Simulation summary

crystal; system; functional; remark; isotropic ⁶⁹Ga hyperfine coupling a [MHz]; axial ⁶⁹Ga hyperfine coupling b (A∥ = a + 2b) [MHz]
GaN (gallium mononitride); Fe_Ga-Sn_Ga, charge +1, spin 5/2, about Cs symmetry, nucleus: Ga with 4 N at 1.94 to 1.95 Å, 3.17 Å from the atom with the most spin, mean of 2 alike; HSE06; the isotropic part lacks core polarization; 5.65; 0.97